HSE06, of the electrons alone, at long wavelengths predicts that NaCaBi (space group P4/nmm) has an index of refraction of 2.757 and a birefringence Δn of 0.245.
r²SCAN gives NaSmTiO4 (space group P4/nmm) a mass density of 5.35 g/cm3 and a decomposition energy (negative if stable) of 9 meV atom⁻¹.